Compound  Symmetry  Case  Theory  Remark  Result  lab value
gas-phase dissociation SiF4(NHMe2) → SiF3(NHMe2) + F  -  -  B2GP-PLYP-D3(BJ)//ωB97X-D3(BJ)  not checked against measurements  BDE(0 K) 6.77 eV  -
monoclinic (P21/c) ZrO2 with S on 3.12% of the anion sites  -  Zr$_{32}$O$_{62}$S$_{2}$ supercell, cell shape and volume relaxed to zero stress  r²SCAN  -  one third of the trace of the static dielectric tensor at fixed strain 21.6; ε$_{min}$^S (static, smallest principal value) 17.7; middle principal static relative permittivity at fixed strain 22.7; largest eigenvalue of the static dielectric tensor at fixed strain 24.5  -
a-HfO$_{2}$ surface, OH coverage 6.7 nm⁻²  -  reaction O-H* + O-Hf(NEtMe)3* → (O)2Hf(NEtMe)2* + HNEtMe (later ligand exchange; following O-H* + Hf(NEtMe)4 → O-Hf(NEtMe)3* + HNEtMe; the grafted Hf is bonded to two O and one OH of the surface), surface supercell of 1.19 nm²  RPBE//r2SCAN+rVV10  r2SCAN+rVV10 missed its lab check on barriers; one patch of a glass that a learned potential made  activation energy from the start of the reaction path -0.04 eV; reverse barrier height with respect to the products in their adsorbed state 0.44 eV  -
reaction TiCp(NH)Cl3* → TiCpCl3* + NH* on N/Ti-terminated TiN(100)  -  -  rev-vdW-DF2  -  Ti-N separation at the saddle point for the dissociating bond 3.92 Å; absolute value of the transition-state imaginary frequency, frozen slab 37 cm⁻¹; net Bader charge of the adsorbate at the transition state -1.53 e; ZPE correction to E$_{a}$,fwd -0.07 eV  -
amorphous In-Ga-Zn oxide (In:Ga:Zn = 1:3:6)  -  Ga atom (bonded to 4 O; 3.27 Å from the defect) at interstitial H (charge -1; as H on metal; nearest metals Ga at 1.6 Å, Zn at 2.1 Å, In at 2.7 Å, Zn at 3.2 Å and Ga at 3.3 Å)  r²SCAN  not checked against measurements; a learned potential made the glass; usually not the lowest form at this charge; includes a lasting rearrangement of the glass; without the cell's charged background, about 0.2 eV higher per unit of positive charge; with the core hole its sign may differ  initial-state gallium 1s core-electron binding energy minus its mean value in the film without defects -0.15 eV; change in the atom's initial-state Ga 1s binding energy on introducing the defect -0.01 eV  -
RhAl  Pm-3m  free-standing 0.74 nm thick (100) film, 5 atomic layers, both faces Al-terminated, 300 K, current along [011]  RPBE on rescaled r2SCAN geometries  not checked against measurements; functionals differ widely on its moments  width-normalized ballistic conductance 6.48 G₀/nm; ballistic conductance per unit area 0.665 ×10¹⁵ S/m²; ballistic conductance per unit area relative to bulk 1.59; bulk-normalized conductivity (CRTA, same τ as bulk) 0.891; fraction of the ballistic conductance carried by the more conductive spin channel 50 %  -
isolated Cu adatom on Nb(110)  -  -  RPBE  the same calculation in r2SCAN+rVV10 missed its lab check on barriers  lowest-barrier direction's hop activation energy 0.234 eV  -
β-Si$_{3}$N$_{4}$(0001) terminated with 6.0 NH$_{2}$/nm² and 6.0 NH/nm²  -  etch step (*N)Si(OH)3 + HCOOH(g) → *NH + Si(OCHO)(OH)3(g) (HCOOH breaking the last Si-N back bond; once the site has reacted with 2 H2O), cell area 1.50 nm²  rev-vdW-DF2//r2SCAN+rVV10  r2SCAN+rVV10 missed its lab check on barriers  barrier height measured from the adsorbed state 1.59 eV; ΔE$_{TS}$ (relative to the separated reactants) 0.73 eV; energy barrier of the back reaction from the adsorbed products 1.86 eV  -
the gas-phase dissociative ionization e⁻ + IrMeF → IrMe + F⁺ + 2 e⁻  -  -  B2GP-PLYP-D3(BJ)//ωB97X-D3(BJ)  not checked against measurements; a ground state's spin is unsure  minimum energy thermochemically required for the reaction at 0 K 21.37 eV  -
zirconium tetrachloride (ZrCl$_{4}$)  No. 13  -  optB88-vdW//rev-vdW-DF2  not checked against measurements; has imaginary modes  E$_{f}$ -2.07 eV atom⁻¹  formation enthalpy = -982.6 kJ/mol (298 K)
gas-phase reaction Ge(OEt)2 → GeH(OEt) + MeCHO  -  -  transition-state theory on CCSD(T)//ωB97M-V  not checked against measurements; the saddle lies below the separated products  log10 of the high-pressure-limit unimolecular rate constant k∞ in s⁻¹ at 200 °C -3.7; log10 of the high-pressure-limit unimolecular rate constant k∞ in s⁻¹ at 300 °C -0.7; log10 of the high-pressure-limit unimolecular rate constant k∞ in s⁻¹ at 400 °C 1.4  -
hydrolytic Si–N scission mediated by aqueous NH$_{3}$ in a Si(NH$_{2}$)$_{3}$-NH$_{2}$ cluster representing silicon nitride  -  associative attack at 1 molar etchant, with 3 more water molecules included explicitly  ωB97M-V/SMD//B3LYP-D4  this method missed its lab check  electronic energy of TS3 (Si-N bond cleavage) relative to the separated reactants -64.0 kJ/mol; product complex (PC) electronic energy relative to infinitely separated reactants -114.7 kJ/mol  -
the gas-phase dissociation Si(NMe2)(OMe)3⁺ → Si(OMe)3 + NMe2⁺  -  -  ωB97M-V//ωB97X-D3(BJ)  not checked against measurements; a ground state's spin is unsure; the ion is taken intact, though it has a lower isomer  dissociation energy at 0 K 5.59 eV  -
polar orthorhombic (Pca21) ZrO2 with Y on 6.25% of the cation sites and compensating vacancies on 1.56% of the O sites  -  (111) film at -2% biaxial strain, one quasi-random Zr30Y2O63 cell  r2SCAN+rVV10  not checked against measurements  calculated VBM–CBM gap (counting any defect levels) 3.70 eV  -
IGZO (InGaZnO$_{4}$)  No. 10  complex formed by a gallium vacancy and a hafnium dopant on an indium site, Ga and Zn ordered in rows, charge -1, spin 1/2, on the In site with 6 O at a mean 2.19 Å, about C1 symmetry, nucleus: Zn with 4 O at 1.95 to 2.00 Å, 1.96 Å from the atom with the most spin, the lower in isotropic coupling's size of 2 such  PBEsol on HSE06 geometries  the isotropic part lacks core polarization  isotropic hyperfine coupling constant of ⁶⁷Zn -15.3 MHz; axial hyperfine parameter b(⁶⁷Zn) (where A∥ = a + 2b) -2.42 MHz  -
gaseous IrMeCl2⁻  -  doublet, anion of: dichloro(methyl)iridium  ωB97X-D3(BJ)  -  ZPE correction 1.039 eV; lowest harmonic vibrational frequency 57 cm⁻¹; highest harmonic frequency ω$_{max}$ 3094 cm⁻¹  -
polar orthorhombic (Pca21) Hf0.5Zr0.5O2 with Sr on 3.12% of the cation sites and compensating vacancies on 1.56% of the O sites  -  stress-free, one quasi-random Zr16Hf15SrO63 cell, uniform polarization reversal with oxygen crossing the cation planes, through Pbcm  r2SCAN+rVV10  this method missed its lab check; real films switch at far lower fields  intrinsic switching field from the maximum slope of the energy path, forward 16.5 MV/cm; theoretical intrinsic coercivity from the steepest slope of the polarization-reversal path, backward 16.7 MV/cm  -
initially bare amorphous Al2O3, after adsorbing 14.4 HF per nm²  -  removal of one surface atom as AlF3(g), 1.11 nm² cell  HSE06//r2SCAN+rVV10  not checked against measurements; a rebuilt layer, which a real surface needn't reach; an upper bound; one patch of a glass that a learned potential made; the slab may be too thin  removal energy of the most easily removed site found, with surface species providing any ligands 2.53 eV  -
free-standing (11-20) film of 5 cation layers cut from hexagonal (P-3m1) La2O3  -  Miller indices referred to a 3.9 × 3.9 × 6.1 Å cell, clean surface  r2SCAN+rVV10  not checked against measurements  ⟨d$_{M}$–O⟩ for surface μ_3-O 2.36 Å; mean net Bader charge of surface O coordinated to 3 metal atoms -1.37 e; ⟨d$_{M}$–O⟩ for surface μ_4-O 2.50 Å; mean net Bader charge of surface O coordinated to 4 metal atoms -1.40 e  -
amorphous Ga-Zn oxide (Ga:Zn = 1:5)  -  Zn atom (bonded to 4 O at 1.91 to 2.05 Å), defect-free, quenched sample 1  LAK on r2SCAN geometries  such values missed their lab check; a learned potential made the glass; the sign means little, as η is near 1  ⁶⁷Zn quadrupole coupling C_Q (eQV_zz/h) 23.1 MHz  -
the gas-phase dissociative electron attachment e⁻ + Si(SiMe3)Cl2 → SiCl2 + SiMe3⁻  -  -  r2SCAN-D4//ωB97X-D3(BJ)  not checked against measurements  minimum energy thermochemically required for the reaction at 0 K 1.24 eV  -
AlMe3 adsorbed on bare wurtzite ZnO(10-10)  -  coverage 0.75 per nm², reacted: split into AlC2H6 (on O and Zn) and CH3 (on Zn), 1 Al-C bond opened  RPBE-D3//r2SCAN+rVV10  not checked against measurements; counts from the monomer, though the vapour can be largely dimers; other products may be lower  reactive adsorption energy from the gas (negative if exothermic) -2.85 eV  -
diamond (carbon)  -  substitutional nitrogen, [defect] = 1×10²⁰ cm⁻³, q = +1, ignoring scattering from mobile carriers  PBEsol (partly with r2SCAN force constants) + T-matrix and Boltzmann transport  the same calculation in r2SCAN missed its lab check on dopants that give free carriers  mode-averaged phonon-defect scattering rate at ν = 4 THz 0.0059 ns⁻¹; mode-averaged phonon-defect scattering rate at ν = 6 THz 0.032 ns⁻¹; mode-averaged phonon-defect scattering rate at ν = 8 THz 0.11 ns⁻¹; mode-averaged phonon-defect scattering rate at ν = 12 THz 0.61 ns⁻¹; mode-averaged phonon-defect scattering rate at ν = 16 THz 3.1 ns⁻¹; mode-averaged phonon-defect scattering rate at ν = 24 THz 17 ns⁻¹  -
bare molybdenum(110)  -  reaction Hf(NMe2)4 → C8H23HfN4* + H* (by C-H scission; Hf(NMe2)4 = tetrakis(dimethylamido)hafnium), supercell area of 1.12 nm²  optB88-vdW//r2SCAN+rVV10  not checked against measurements  ΔE$_{rxn}$ (separated reactants → adsorbed products) -3.82 eV  -
the reactant complex of the gas-phase protolysis MoCl4 + CH3CH(CH3)OH → Mo(CH3CH(CH3)O)Cl3 + HCl  -  triplet  ωB97X-D3(BJ)  -  d(Mo–Cl) for the bond broken by the reaction 2.26 Å; Mayer bond order of the reaction's scissile Mo–Cl bond 1.01; d(H–O) for the bond broken by the reaction 0.97 Å; Mayer bond order of the reaction's scissile H–O bond 0.94; Mo-O internuclear distance for the bond formed in going from reactants to products 2.22 Å; Mo–O Mayer BO (bond made in the reaction) 0.25  -
InP (F-43m) with Te on 3.12% of the P sites (6.1×10²⁰ cm⁻³)  -  periodic array of neutral dopants, at the undoped r2SCAN+rVV10 lattice, no spin-orbit coupling  r²SCAN  not checked against measurements  band velocity at the Fermi surface normalized to the undoped band's (corrected for the dopant array's band folding) 1; Bloch spectral weight of the unfolded band at the Fermi level E$_{F}$ 99 %; relative Te weight in the band's Fermi-surface states 1.5 %; replaced-atom character of the undoped band at the Fermi surface 1.2 %  -
gas-phase conversion of Ga(CH$_{3}$)$_{3}$ to Ga(CH$_{3}$)$_{2}$Cl via protonolysis by HCl with release of CH$_{4}$  -  -  PBE0-D3(BJ)//ωB97X-D3(BJ)  -  298 K reaction enthalpy -152.4 kJ/mol  -
wurtzite GaN with Be on 8.33% of the cation sites and Zr on 8.33% of the cation sites  -  stress-free, one quasi-random Ga40Be4Zr4N48 cell, single domain  r2SCAN+rVV10  not checked against measurements  piezoelectric stress coefficient e$_{33}$ 1.05 C/m²; piezoelectric stress coefficient e$_{31}$ -0.45 C/m²; piezoelectric stress coefficient e$_{15}$ -0.28 C/m²; effective e$_{31}$ of a clamped film -0.78 C/m²  -
BaGaGe  P63/mmc  r2SCAN structure  HSE  -  ⟨v$_{F}$⟩ 5.31 ×10⁵ m/s  -
rock salt GaN with Mg on 12.5% of the cation sites and compensating vacancies on 4.17% of the N sites  -  stress-free, one quasi-random Ga42Mg6N46 cell  HSE06 on r2SCAN+rVV10 geometries  this method missed its lab check  calculated VBM–CBM gap (counting any defect levels) 1.92 eV  -
monoclinic zirconia  -  complex formed by an oxygen vacancy and a nitrogen dopant on an oxygen site, charge 0, spin 1/2, on the O site with 4 Zr at a mean 2.21 Å and the O site with 3 Zr at a mean 2.09 Å, about C1 symmetry, nucleus: Zr with 6 O at 2.08 to 2.28 Å and 1 N at 2.21 Å, 6.23 Å from the atom with the most spin  HSE  hardly checked against measurements for such a metal; the orbital term is left out, and may be large; the isotropic part lacks core polarization  ⁹¹Zr anisotropic hyperfine coupling constant b (A∥ = a + 2b) -0.90 MHz  -
exchange reaction ZrF$_{4}$(g) + SiH$_{2}$Cl$_{2}$(g) → ZrClF$_{3}$(g) + SiH$_{2}$ClF(g)  -  -  r2SCAN-D4//ωB97X-D3(BJ)  not checked against measurements  enthalpy barrier at 298 K with respect to the free reactants on the singlet potential energy surface 28.3 kJ/mol  -